Simulation summary

- the fcc Rh(111) / 4 atomic planes of bcc Ta(110) / fcc Rh(111) junction, listed from the bottom up, matched at 11:9:11 surface cells, strained by up to 0.4%, each crystal's close-packed rows turned from the last one's by 5° then 5°, the two leads aligned: DFT (PBEsol) (remark: the same calculation in r2SCAN missed its lab check; an idealized interface) work of adhesion (between the Ta and the upper Rh) 5.74 J/m²
- hydroxylated α-cristobalite SiO2(101) with 4.9 single silanols per nm², reaction O-HfCl3* + H2S → O-HfCl2(SH)* + HCl (co-reactant's ligand exchange; following O-H* + HfCl4 → O-HfCl3* + HCl; the grafted Hf is bonded to one O and one OH of the surface), lateral cell area of 1.63 nm²: r2SCAN+rVV10 length of the new Hf-S bond in the product 2.46 Å, length of the new H-O bond in the product 0.97 Å
- amorphous GaZnO_x (Ga/Zn = 2/1), Ga atom (bonded to 4 O; 3.79 Å from the defect) at an O vacancy (charge +2; the missing O was bonded to 2 Ga and 1 Zn; nearest metals Zn at 2.6 Å, Ga at 2.9 Å, Ga at 3.0 Å, Ga at 3.1 Å and Ga at 3.2 Å): DFT (r2SCAN) (remark: not checked against measurements; a learned potential made the glass; without the cell's charged background, about 0.2 eV higher per unit of positive charge; with the core hole its sign may differ) initial-state Ga 1s binding-energy shift (relative to its element's mean in the defect-free film) -0.34 eV, initial-state Ga 1s binding-energy shift (relative to the same atom without the defect) 0.11 eV
- BN/In2Te3 heterobilayer with polar α-In2Se3-type In2Te3, √3×√3 on 1×1 cells, rotated by 30°, the polar layer strained to fit, the polar layer's dipole away from BN, which lies on its sixfold side: rev-vdW-DF2 with spin-orbit coupling (remark: not checked against measurements) valence band maximum relative to the vacuum above (at Γ in the supercell's folded zone) -5.240 eV, share of the valence band maximum on layer 1 from the bottom 99 %, share of the valence band maximum on layer 2 from the bottom 1 %, conduction band minimum relative to the vacuum above (at Γ in the supercell's folded zone) -4.726 eV, share of the conduction band minimum on layer 1 from the bottom 99 %, share of the conduction band minimum on layer 2 from the bottom 1 %
- gas-phase dissociative ionization e⁻ + SiMe2Cl2 → SiMe2Cl⁺ + Cl + 2 e⁻: B2GP-PLYP-D3(BJ)//ωB97X-D3(BJ) (remark: not checked against measurements) thermochemical threshold energy at 0 K 11.54 eV
- 3-atom aluminum cluster on the (100) surface of copper, lowest-energy structure found, unreacted with the surface: RPBE (remark: the same calculation in r2SCAN+rVV10 missed its lab check) binding energy per atom against isolated adatoms (positive if bound) 0.14 eV, energy to detach one atom as an isolated adatom 0.27 eV, energy per atom relative to the bulk metal -0.02 eV, binding energy per atom against free atoms (positive if bound) 3.18 eV
- reaction Ru(cymene)(chd)* → Ru(chd)* + cymene* on Ru(0001) precovered with 0.6 cymene per nm², 1.59 nm² cell, chd: 1,3-cyclohexadiene, cymene: p-cymene: harmonic transition-state theory on r2SCAN+rVV10//rev-vdW-DF2 (remark: the same calculation in rev-vdW-DF2 missed its lab check on clean surfaces' barriers; the barrier may be too high, as the path starts above the reactants' lowest state; may be too fast, as any rise to the separated fragments isn't counted) log10 of the forward rate constant in s⁻¹ (200 °C) 3.0, log10 of the forward rate constant in s⁻¹ (300 °C) 4.8, log10 of the forward rate constant in s⁻¹ (400 °C) 6.0
- CH3CH2C* dissociation to CH3CHC* + H* on the NiSi(111) surface exposing both Ni and Si: harmonic transition-state theory on r2SCAN+rVV10//rev-vdW-DF2 (remark: the same calculation in rev-vdW-DF2 missed its lab check on barriers) log10 of the forward rate constant in s⁻¹ (200 °C) 6.9, log10 of the forward rate constant in s⁻¹ (300 °C) 7.9, log10 of the forward rate constant in s⁻¹ (400 °C) 8.6, log10 of the backward rate constant in s⁻¹ (300 °C, per site at unit coverages) 3.7
- an extra Cs atom in amorphous Si3N4, charge +1, Fermi level at mid-gap, mean over cells' lowest sites: DFT (r2SCAN) (remark: not checked against measurements; a learned potential made the glass; the guest binds to a flaw of the glass in some cells; the glass settled further in some cells) solution energy (against bulk Cs) 1.21 eV, solution energy (against a free Cs atom) 0.54 eV
- MgO, oxygen self-interstitial, charge +1, spin 1/2, about C2h symmetry, nucleus: Mg with 6 O at 1.97 to 2.12 Å, 2.12 Å from the atom with the most spin, mean of 2 alike: hybrid DFT (HSE06) (remark: the isotropic part lacks core polarization) isotropic ²⁵Mg hyperfine coupling a 1.23 MHz, axial ²⁵Mg hyperfine coupling b (A∥ = a + 2b) -0.48 MHz
- polar orthorhombic (Pca21) ZrO2 with Mn on 9.38% of the cation sites and compensating vacancies on 4.69% of the O sites, stress-free, one quasi-random Zr29Mn3O61 cell, uniform polarization reversal through the tetragonal structure: r2SCAN+rVV10 (remark: a more distorted form of the stress-free polar phase is lower; an electronic state is unsure; the tetragonal structure is no minimum here, so the path may pass by others) volume per cation site (at the transition state) 33.77 Å³, theoretical band gap (at the transition state) 1.79 eV
- the reaction CHC* → CH* + C* on Al-terminated γ-TiAl(110): harmonic transition-state theory on RPBE//rev-vdW-DF2 log10 of the forward rate constant in s⁻¹ (200 °C) 3.6, log10 of the forward rate constant in s⁻¹ (300 °C) 5.3, log10 of the forward rate constant in s⁻¹ (400 °C) 6.5, log10 of the backward rate constant in s⁻¹ (300 °C, per site at unit coverages) 4.2
- decomposition of surface-bound CH3CH(CH3)OH to surface-bound CH3C(CH3)OH and hydrogen adatom on Ir(111): harmonic transition-state theory on r2SCAN+rVV10//rev-vdW-DF2 (remark: the same calculation in rev-vdW-DF2 missed its lab check on barriers) log10 of the forward rate constant in s⁻¹ (200 °C) 6.1, log10 of the forward rate constant in s⁻¹ (300 °C) 7.4, log10 of the forward rate constant in s⁻¹ (400 °C) 8.4, log10 of the backward rate constant in s⁻¹ (300 °C, per site at unit coverages) 4.6, log10 of the reaction probability per collision from the gas (300 °C) -0.4
- amorphous HfO2 surface with OH at an areal density of 6.7 nm⁻², I atom (bonded to C, and to Hf of the surface) of intact adsorbed EtI, at a coverage of 0.84/nm²: PBEsol ΔSCF on r2SCAN+rVV10 geometries (remark: its lab check passed, but had no case like this; one small patch, and a learned potential made the glass) core-level I 3d5/2 binding energy (from the vacuum level of the adsorbate-free surface, calibrated to one measured line) 625.35 eV
- the gas-phase dissociative electron attachment e⁻ + SiH3(nBu) → SiH3⁻ + nBu: CCSD(T)//ωB97X-D3(BJ) (remark: not checked against measurements) thermochemical threshold energy at 0 K 2.24 eV
- amorphous Si2N2O surface with 1.7 NH2/nm², 3.4 OH/nm² and 3.4 NH/nm², etch step (*NH)(*O)SiF2 + HCl(g) → (*O)SiClF2···*NH2 (HCl adding across the Si-N back bond; once the site has reacted with 1 HF), on the Si atom with Si–F (1.58, 1.60 Å), Si–O (1.62 Å) and Si–N (1.68 Å) bonds in the starting structure, 1.18 nm² per cell: HSE06-D3(BJ)//r2SCAN+rVV10 (remark: r2SCAN+rVV10 missed its lab check on barriers; a higher saddle may lie on the way; a lower path may exist; its edge-sharing tetrahedra may be unusually reactive; one patch of a glass that a learned potential made; one site of one small amorphous model; other bonds change too; the saddle covers only a later part of the step; the surface is metastable, as it has a lower form) activation barrier (from the start of the path) 0.70 eV, transition-state energy (relative to the separated reactants) -0.15 eV
- the gas-phase abstraction PtCl2(CO)2 + SiCl3 → PtCl(CO)2 + SiCl4: r2SCAN-D4//ωB97X-D3(BJ) (remark: the same calculation in ωB97M-V missed its lab check on transition metals' reaction enthalpies; strong spin-orbit coupling is left out) reaction enthalpy at 298 K -119.6 kJ/mol
- tetragonal (P42/nmc) Hf0.5Zr0.5O2 with Yb on 12.5% of the cation sites and compensating vacancies on 3.12% of the O sites, stress-free, one quasi-random Hf14Zr14Yb4O62 cell: DFT (r2SCAN) (remark: not checked against measurements) shortest edge of the pseudocubic cell 5.111 Å, middle edge of the pseudocubic cell 5.115 Å, longest edge of the pseudocubic cell 5.155 Å
- gas-phase protolytic ligand exchange between TiBr4 and (CH3)3CNH2 forming Ti((CH3)3CNH)Br3 and HBr: PBE0-D3(BJ)//ωB97X-D3(BJ) (remark: the same calculation in ωB97M-V missed its lab check on transition metals' reaction enthalpies) reaction enthalpy at 298 K 35.9 kJ/mol
- 3L WS2 (AbA-BcB-CaC), sites labeled bottom to top, uppercase for anions, external vertical field D/ε0, upward taken as positive, frozen geometry, potential in the vacuum above minus that below, external linear potential removed: DFT (LDA) (remark: not checked against measurements) electrostatic potential step at 2 V/nm 2945.8 mV
- anatase TiO2 co-doped with 2 In substituting for Ti and 2 interstitial Li per 8 formula units, most stable arrangement identified, P1 cell fully relaxed at 0 GPa, ideal anatase axis convention with a ≤ b: DFT (PBEsol) (remark: not checked against measurements; includes local shifts around the defects) mean polar displacement of Ti along a 0.002 Å, mean polar displacement of Ti along b 0.001 Å, mean polar displacement of Ti along c 0.022 Å, ionic polarization from formal charges 6.2 μC/cm²
- reactant complex of the gas-phase reaction HfCp2Cl2 + SiH(OSiH3)3 → Hf(Si(OSiH3)3)CpCl2 + CpH, singlet; second reactant: a molecular model of a hydride; surface modeled: silica: ωB97X-D3(BJ) entropy at 298 K and 1 bar relative to the separated reactants -177.7 J/(mol K), total Hirshfeld charge on the first reactant's atoms 0.12 e
- amorphous In-Ga-Zn oxide (In:Ga:Zn = 1:3:6), O atom (bonded to 1 In, 1 Ga and 1 Zn; 2.93 Å from the defect) at an O vacancy holding one H (charge +1; as H on metal; the missing O was bonded to 2 Ga and 2 Zn; nearest metals Ga at 1.9 Å, Zn at 2.1 Å, Zn at 2.5 Å, Ga at 3.0 Å and Zn at 3.1 Å): LAK on r2SCAN geometries (remark: such values missed their lab check; a learned potential made the glass) quadrupole coupling C_Q of ¹⁷O 4.34 MHz
- zinc-blende GaAs (space group F-43m), interstitial H next to interstitial H, charge 0, Cs but nearly D2d symmetry: PBEsol at r2SCAN's lattice bond length H-H (at the defect, 64-site cell, one k-point) 0.780 Å